Within r²SCAN, a dilute Si impurity in Nb₃VS₆ (space group P6₃22, no. 182) (remark: it replaces V) is found to have a heat of solution at saturation of 1.11 eV and a change of volume of 2.5 Å³ per solute atom.